Calculated properties

Q: What does rVV10 give for a 2D sheet of Sn₄TiS₅Se₅ [Cm, #8] (1 ML)?
A: The ionization potential is 5.99 eV.